Calculated properties

## Si-site In near the a-SiO$_{2}$/a-InGaZnO$_{4}$ interface, a-SiO$_{2}$ side, 2.1 Å from interface 2, site with 4 O nearest neighbors
HISS results
remark: one site in one model; includes a wider rearrangement of the stack; involves a charge at which the stack's own anions bond to each other; not converged with the cell's size; the same calculation in HSE06 missed its lab check
thermodynamic charge-state transition energy (+1/-1) measured from the valence band top of amorphous InGaZnO$_{4}$: 1.65 eV